Simulation summary

Mg3Sc2Ca in P4/mmm | r2SCAN | ρλ figure of merit along the worst transport axis 20.9 ×10⁻¹⁶ Ω m²
Ba2Pd3Ga4Ge in P-4m2 | r2SCAN | ρλ figure of merit along the worst transport axis 62.8 ×10⁻¹⁶ Ω m²
PdRhLaGe2 in P4/nmm | r2SCAN | ρλ figure of merit along the worst transport axis 70.6 ×10⁻¹⁶ Ω m²
Pt7CaSr2Si2 in R-3m | r2SCAN | ρλ figure of merit along the worst transport axis 26.4 ×10⁻¹⁶ Ω m²
Ag4TiSc5 in P4/mmm | r2SCAN | ρλ figure of merit along the worst transport axis 38.7 ×10⁻¹⁶ Ω m²
Y4SbAs2Se in P2/m | r²SCAN+rVV10 | ρλ figure of merit along the worst transport axis 28.1 ×10⁻¹⁶ Ω m²
PtPd2Co in P4/mmm | r2SCAN | ρλ figure of merit along the worst transport axis 10.1 ×10⁻¹⁶ Ω m² | transport spin polarisation 14 %
RhLaSi2 in Cmcm | r2SCAN | ρλ figure of merit along the worst transport axis 36.6 ×10⁻¹⁶ Ω m²
Ti3Rh4Cu in R-3m | r2SCAN | ρλ figure of merit along the worst transport axis 22.7 ×10⁻¹⁶ Ω m²
Pt6Rh2V in C2/m | r2SCAN | ρλ figure of merit along the worst transport axis 10.6 ×10⁻¹⁶ Ω m² | transport spin polarisation -8 %
Ga2La2Si in Cmcm | r2SCAN | ρλ figure of merit along the worst transport axis 69.6 ×10⁻¹⁶ Ω m² | transport spin polarisation 19 %
Sn2PtBa2 in C2/m | r2SCAN | ρλ figure of merit along the worst transport axis 89.2 ×10⁻¹⁶ Ω m²
AgHf3N in Cmcm | r2SCAN | ρλ figure of merit along the worst transport axis 26.2 ×10⁻¹⁶ Ω m²
CrCo3 in Pmmn | r2SCAN | ρλ figure of merit along the worst transport axis 12.4 ×10⁻¹⁶ Ω m² | transport spin polarisation 19 %
GaZn3Au4 in I4/mmm | r2SCAN | ρλ figure of merit along the worst transport axis 12.8 ×10⁻¹⁶ Ω m²
NiCo14Fe in Amm2 | r2SCAN | ρλ figure of merit along the worst transport axis 10.6 ×10⁻¹⁶ Ω m² | transport spin polarisation 82 %
Rh5Te8 in P-3m1 | r2SCAN | ρλ figure of merit along the worst transport axis 22.5 ×10⁻¹⁶ Ω m²
TiHfSb in P4/nmm | r2SCAN | ρλ figure of merit along the worst transport axis 32.1 ×10⁻¹⁶ Ω m²
La6MgGa2 in Immm | r2SCAN | ρλ figure of merit along the worst transport axis 40.4 ×10⁻¹⁶ Ω m² | transport spin polarisation 4 %
InSc4Se6 in Cmcm | r2SCAN | ρλ figure of merit along the worst transport axis 346 ×10⁻¹⁶ Ω m²
MgRuBi in P4/nmm | r2SCAN | ρλ figure of merit along the worst transport axis 25.0 ×10⁻¹⁶ Ω m²
AlPd5Sc in P4/mmm | r2SCAN | ρλ figure of merit along the worst transport axis 16.9 ×10⁻¹⁶ Ω m²
Mg7Sc2 in P-31m | r2SCAN | ρλ figure of merit along the worst transport axis 31.2 ×10⁻¹⁶ Ω m²
Bi4AgPt3Sr2 in P-4m2 | r²SCAN+rVV10 | ρλ figure of merit along the worst transport axis 35.6 ×10⁻¹⁶ Ω m²